Computed values

r2SCAN+rVV10 run on zirconium(IV) sulfide (ZrS₂) (R3̄m) finished: ρ_calc = 3.674 g/cm^3, mean nearest-neighbor separation = 2.566 angstrom, lattice parameter a = 3.679 angstrom, c = 17.97 angstrom, average distance from the S site to its 3 nearest neighbors = 2.566 angstrom [expt.: ZrS2 (P-3m1): density 3.82 g/cm³ (pycnometry)]
PET-OMAD-S+D3(BJ) (machine-learned potential) run on Mg₂SCl₂ (P3̄m1) finished: frequency of the lowest Γ-point optical mode (negative values denote imaginary frequencies) = 105.2 1/cm, direction-averaged lattice contribution to the thermal conductivity at room temperature = 6.814 W m⁻¹ K⁻¹, in-plane (⊥ c) lattice thermal conductivity at room temperature = 9.387 W m⁻¹ K⁻¹, phonon thermal conductivity along the c-axis at room temperature = 1.670 W m⁻¹ K⁻¹, average lattice thermal conductivity of the isotopically pure crystal at room temperature = 6.986 W m⁻¹ K⁻¹
r2SCAN+D4 run on Be₂CdS₂Se (Imm2) finished: calculated electronic band gap = 2.13 eV
PBEsol run on Ga6AlAs7 (I-4m2) finished: enthalpy of formation = -0.33 eV/atom
r2SCAN run on AgBGeO4 (I-4) finished: enthalpy of formation = -1.70 eV/atom
r2SCAN run on NbTiSiC (P6₃mc) finished: bulk resistivity at room temperature = 19.1 micro-ohm cm
r2SCAN run on Na2PdH6 (Fm-3m) finished: calculated E_g (direct) = 4.028 eV
HSE06 run on Cd₂RaSb₂ (P3̄m1), at a pressure of 6 GPa finished: calculated electronic band gap = 0.77 eV
PET-OMat-S (machine-learned potential) run on CaLi₂Br₄ (C2/m) finished: frequency of the lowest Γ-point optical mode (negative values denote imaginary frequencies) = 23.74 1/cm
WC run on Au₂Ti (I4/mmm) finished: electronic DOS in a window of about ±0.2 eV centered on the Fermi energy = 0.623 states/eV per atom, mean Fermi speed = 2.151 10⁵ m/s, spin polarization near the Fermi level = 34.45 %, largest atomic spin magnetic moment = 0.262 μB
PBEsol+SOC run on Cd₃BeSeTe₃ (P3m1) finished: calculated E_g (direct) = 0.233 eV
HSE06 run on AlGa₄InSb₆ (P3m1) finished: calculated E_g (direct) = 0.483 eV
HSE06 run on Mg₂CsKP₂ (P4mm) finished: calculated E_g (direct) = 2.196 eV
LDA run on Al₄CuRh (R3̄m) finished: electronic DOS in a window of about ±0.2 eV centered on the Fermi energy = 0.352 states/eV per atom
SevenNet-0 (machine-learned potential) run on Al₂GaNiCu₂Ti₃ (Amm2) (remark: doubtful: it relaxed to a cell whose proportions differ from the given one's by over 8%) finished: frequency of the lowest Γ-point optical mode (negative values denote imaginary frequencies) = 89.61 1/cm
vdW-DF-C09 run on In2Ga2N3Sb (R3m) finished: electronic DOS in a window of about ±0.2 eV centered on the Fermi energy = 0.173 states/eV per atom
rVV10 run on AuZrF₆ (P1̄) finished: atomic volume = 15.5 Å³ per atom
r2SCAN+SOC run on MnCd₂I₂Cl₄ (C2/m) finished: calculated electronic band gap = 2.66 eV
LDA run on Sc2PN (R-3m) finished: electronic DOS in a window of about ±0.2 eV centered on the Fermi energy = 0.183 states/eV per atom, mean Fermi speed = 5.975 10⁵ m/s, intraband plasma frequency ω_p (isotropic average) = 3.819 eV, intraband plasma energy for polarisation parallel to the basal plane = 4.264 eV, Drude ħω_p (c-axis component) = 2.718 eV, directionally averaged resistivity–mean free path product = 21.58 10⁻¹⁶ Ω m²
r2SCAN run on AlPtO₄ (Cmmm) finished: ρ_calc = 7.996 g/cm^3, mean nearest-neighbor separation = 1.910 angstrom, lattice parameter a = 6.232 angstrom, b = 6.366 angstrom, c = 2.995 angstrom, average distance from the Pt site to its 6 nearest neighbors = 1.961 angstrom
HSE06 run on TiAg (P4/mmm) (remark: without LO-TO splitting) finished: top zone-centre optical mode = 212 1/cm
PBEsol run on Co₄RhNb (F4̄3m) (remark: without LO-TO splitting) finished: top zone-centre optical mode = 383 1/cm
HISS run on Mg₅S₄Te (I4̄m2) (remark: without LO-TO splitting) finished: top zone-centre optical mode = 399 1/cm
r2SCAN run on Ni₂TaSi₂ (I4/mmm) (remark: without LO-TO splitting) finished: top zone-centre optical mode = 565 1/cm